First-principles data

| Formula | Case | Functional | Remark | Result |
|---|---|---|---|---|
| gas-phase silylation MoO2(acac)2 + Si2H6 → MoO2(SiH3)(acac) + SiH3OC(CH3)(CHC(CH3)(O)) | acac: acetylacetonate | transition-state theory with Eckart tunneling on ωB97M-V//ωB97X-D3(BJ) | not checked against measurements; part of the path wasn't followed, so the barrier may be higher | decadic logarithm of the fraction of reactive collisions in the infinite-pressure limit at 100 °C -29.7; decadic logarithm of the fraction of reactive collisions in the infinite-pressure limit at 200 °C -24.8; decadic logarithm of the fraction of reactive collisions in the infinite-pressure limit at 300 °C -21.6; decadic logarithm of the fraction of reactive collisions in the infinite-pressure limit at 400 °C -19.3 |
| aqueous [B(HPO4)(OH)2]⁻ | trigonal planar, singlet, ligand bound by 1 phosphoryl O, protonated at phosphoryl O; ligand, in any protonation state: phosphate | B3LYP-D4/C-PCM with no outer waters | - | largest harmonic wavenumber 3809 cm-1 |
| gaseous SiMe2(iPr) | name: isopropyldimethylsilicon | CCSD(T)//ωB97X-D3(BJ) | - | adiabatic electron affinity 1.05 eV |
| F-doped silicon oxide (SiOF) with 7 at.% F (amorphous Si36F8O68 model) | one NH3 molecule | rev-vdW-DF2 on r2SCAN+rVV10 geometries | not checked against measurements; the glass is a bond-switching model | E_sol (most stable site, vs. free gas, < 0 if bound, median of 5 cells) -0.53 eV |
| amorphous In-Zn-O with In:Zn = 1:1 | In atom (bonded to 6 O; 3.43 Å from the defect) at an O vacancy (charge +2; the missing O was bonded to 3 In; nearest metals In at 1.9 Å, In at 2.1 Å, In at 2.6 Å, Zn at 2.9 Å and Zn at 3.3 Å) | DFT (r2SCAN) | not checked against measurements; a learned potential made the glass; without the cell's charged background, about 0.2 eV higher per unit of positive charge; with the core hole its sign may differ | initial-state contribution to the In 1s binding energy shift from the average over In atoms in the defect-free film 0.01 eV; initial-state In 1s core-level shift (CLS) from the same atom's binding energy in the pristine structure 0.28 eV |
| one I atom filling a single Ta vacancy 4.2 Å beneath the Si-terminated (10-12) facet of TaSi2 | - | rev-vdW-DF2 | this method missed its lab check on pure metals; metastable, as a structure with a displaced host atom lies lower | substitutional formation energy E_f (μ_I from gaseous HI minus 1/2 H2, μ_Ta from bulk solid Ta) 6.33 eV |
| unpassivated clean AlAs(110) surface | reaction Ga (adatom) + Al (top layer) → Ga (top layer) + Al (adatom) (an adatom's exchange into the top layer), slab model with a 1.36 nm² lateral cell | transition-state theory on rev-vdW-DF2//r2SCAN+rVV10 | not checked against measurements | log₁₀ of the first-order rate constant for barrier crossing at 400 °C, in s⁻¹ 2.6; log₁₀ of the first-order rate constant for barrier crossing at 550 °C, in s⁻¹ 4.4; log₁₀ of the first-order rate constant for barrier crossing at 700 °C, in s⁻¹ 5.7 |
| wurtzite zinc oxide | carbon atom occupying an oxygen lattice site (CO), charge 0, spin 1, about C1 symmetry, nucleus: Zn with 3 O at 1.95 to 1.99 Å and 1 C at 2.04 Å, 2.04 Å from the atom with the most spin | hybrid DFT (HSE06) | the isotropic part lacks core polarization | ⁶⁷Zn A-tensor principal value closest to zero 24.2 MHz; middle ⁶⁷Zn A-tensor principal value (ordered by magnitude) 25.6 MHz; zinc-67 hyperfine interaction along the principal axis of strongest coupling 42.5 MHz |